- HfCrCN in #156: LDA average DOS within approximately ±0.2 eV of the Fermi level 0.409 states/eV per atom, avg. Fermi velocity vF 3.099 10⁵ m/s